Calculated properties

compound	case	functional	remark	result
gaseous IrO2F2⁻	singlet, anion of: difluorodioxoiridium	ωB97X-D3(BJ)	-	Ir-O distance (center to ligand) 1.692 Å; Ir-F distance (center to ligand) 1.969 Å; F-Ir-F angle 180 degrees; F-Ir-O angle 90 degrees; O-Ir-O angle 179 degrees
gas-phase ligand exchange Ir(acac)(CO)2 + Zn(C2H5)2 → Ir(C2H5)(CO)2 + Zn(C2H5)(acac)	acac: acetylacetonate	ωB97X-D3(BJ)	-	Ir-O distance (reacting bond in the first reactant) 2.04 Å; Ir-O Mayer bond order (reacting bond in the first reactant) 0.94; Hirshfeld charge on the Ir in the first reactant 0.09 e; Zn-C distance (reacting bond in the second reactant) 1.96 Å; Zn-C Mayer bond order (reacting bond in the second reactant) 0.97; Hirshfeld charge on the Zn in the second reactant 0.48 e
product complex of the gas-phase ligand exchange Ir(acac)(cod) + AlH3 → IrH(cod) + AlH2(acac)	singlet; acac: acetylacetonate, cod: 1,5-cyclooctadiene	ωB97X-D3(BJ)	-	Ir-O distance (bond that the reaction breaks) 3.43 Å; Ir-O Mayer bond order (bond that the reaction breaks) 0.00; Al-H distance (bond that the reaction breaks) 2.03 Å; Al-H Mayer bond order (bond that the reaction breaks) 0.25; Ir-H distance (bond that the reaction forms) 1.66 Å; Ir-H Mayer bond order (bond that the reaction forms) 0.68
gaseous IrO2H2⁻	triplet, anion of: dihydridodioxoiridium	ωB97X-D3(BJ)	a ground state's spin is unsure	Ir-O distance (center to ligand) 1.791 Å; Ir-H distance (center to ligand) 1.579 Å; H-Ir-H angle 85 degrees; smallest H-Ir-O angle 89 degrees; largest H-Ir-O angle 123 degrees; O-Ir-O angle 138 degrees
gas-phase ligand exchange Ir(acac)(CO)2 + SiH(CH3)3 → IrH(CO)2 + Si(CH3)3(OC(CH3)(CHC(CH3)(O)))	acac: acetylacetonate	ωB97X-D3(BJ)	-	Ir-O distance (reacting bond in the first reactant) 2.04 Å; Ir-O Mayer bond order (reacting bond in the first reactant) 0.94; Hirshfeld charge on the Ir in the first reactant 0.09 e; Si-H distance (reacting bond in the second reactant) 1.49 Å; Si-H Mayer bond order (reacting bond in the second reactant) 0.94; Hirshfeld charge on the Si in the second reactant 0.36 e
transition state of the gas-phase silylation Ir(acac)(CO)2 + SiH2Cl2 → Ir(SiHCl2)(CO)2 + Hacac	singlet path, step 1 of 2; Hacac: acetylacetone (enol), acac: acetylacetonate	ωB97X-D3(BJ)	-	Ir-O distance (bond that the reaction breaks) 2.05 Å; Ir-O Mayer bond order (bond that the reaction breaks) 0.81; H-Si distance (bond that the reaction breaks) 1.56 Å; H-Si Mayer bond order (bond that the reaction breaks) 0.74; Ir-Si distance (bond that the reaction forms) 2.53 Å; Ir-Si Mayer bond order (bond that the reaction forms) 0.48
gaseous IrO2Br2⁺	singlet, cation of: dibromodioxoiridium	ωB97X-D3(BJ)	-	Ir-O distance (center to ligand) 1.660 Å; Ir-Br distance (center to ligand) 2.329 Å; Br-Ir-Br angle 89 degrees; Br-Ir-O angle 107 degrees; O-Ir-O angle 131 degrees
intermediate of the gas-phase ligand exchange Ir(acac)(CO)2 + Al(CH3)2Cl → IrCl(CO)2 + Al(acac)(CH3)2	singlet, with both the old and the new bonds; acac: acetylacetonate	ωB97X-D3(BJ)	-	Ir-O distance (bond that the reaction breaks) 2.05 Å; Ir-O Mayer bond order (bond that the reaction breaks) 0.36; Al-Cl distance (bond that the reaction breaks) 2.35 Å; Al-Cl Mayer bond order (bond that the reaction breaks) 0.57; Ir-Cl distance (bond that the reaction forms) 2.38 Å; Ir-Cl Mayer bond order (bond that the reaction forms) 0.50
transition state of the gas-phase ligand exchange Ir(acac)(CO)2 + BCl3 → IrCl(CO)2 + BCl2OC(CH3)(CHC(CH3)(O))	singlet path, step 1 of 2; acac: acetylacetonate	ωB97X-D3(BJ)	-	Ir-O distance (bond that the reaction breaks) 2.09 Å; Ir-O Mayer bond order (bond that the reaction breaks) 0.44; B-Cl distance (bond that the reaction breaks) 1.90 Å; B-Cl Mayer bond order (bond that the reaction breaks) 0.93; Ir-Cl distance (bond that the reaction forms) 2.65 Å; Ir-Cl Mayer bond order (bond that the reaction forms) 0.33
gaseous IrOCl⁻	doublet, anion of: chlorooxoiridium	ωB97X-D3(BJ)	a ground state's spin is unsure	Ir-O distance 1.709 Å; Ir-Cl distance 2.267 Å; Cl-Ir-O angle 157 degrees
gaseous Ir(OAc)2⁺	triplet, cation of: bis(acetato)iridium	ωB97X-D3(BJ)	-	Ir-O distance (center to ligand) 1.996 Å; smallest O-Ir-O angle 65 degrees; largest O-Ir-O angle 180 degrees
the reactant complex of the gas-phase protolysis Ir(acac)3 + HCl → Ir(acac)2Cl + Hacac	singlet; Hacac: acetylacetone (enol), acac: acetylacetonate	ωB97X-D3(BJ)	-	Ir-O distance (bond that the reaction breaks) 2.02 Å; Ir-O Mayer bond order (bond that the reaction breaks) 1.05; H-Cl distance (bond that the reaction breaks) 1.31 Å; H-Cl Mayer bond order (bond that the reaction breaks) 0.91; Ir-Cl distance (bond that the reaction forms) 4.43 Å; Ir-Cl Mayer bond order (bond that the reaction forms) 0.00
gaseous Ir(acac)3	acac: acetylacetonate	PBE0-D3(BJ)	-	Ir-O distance (centre to ligand) 2.001 Å; intrinsic atomic orbital charge on the central Ir 1.28 e; Bader charge on the central Ir 1.66 e
gaseous IrO2I2	name: diiododioxoiridium	ωB97X-D3(BJ)	-	Ir-O distance (center to ligand) 1.707 Å; Ir-I distance (center to ligand) 2.529 Å; I-Ir-I angle 91 degrees; I-Ir-O angle 109 degrees; O-Ir-O angle 124 degrees
the gas-phase protolysis Ir(acac)(cod) + CH3OH → Ir(CH3O)(cod) + Hacac	Hacac: acetylacetone (enol), acac: acetylacetonate, cod: 1,5-cyclooctadiene	ωB97X-D3(BJ)	-	Ir-O distance (reacting bond in the first reactant) 2.06 Å; Ir-O Mayer bond order (reacting bond in the first reactant) 0.87; Hirshfeld charge on the Ir in the first reactant 0.20 e; H-O distance (reacting bond in the second reactant) 0.96 Å; H-O Mayer bond order (reacting bond in the second reactant) 0.98
transition state of the gas-phase protolysis Ir(acac)(CO)2 + HN(CH3)2 → Ir(N(CH3)2)(CO)2 + Hacac	singlet path; Hacac: acetylacetone (enol), acac: acetylacetonate	ωB97X-D3(BJ)	-	Ir-O distance (breaking bond) 2.10 Å; Ir-O Mayer bond order (breaking bond) 0.31; H-N distance (breaking bond) 2.30 Å; H-N Mayer bond order (breaking bond) 0.07; Ir-N distance (forming bond) 2.01 Å; Ir-N Mayer bond order (forming bond) 0.64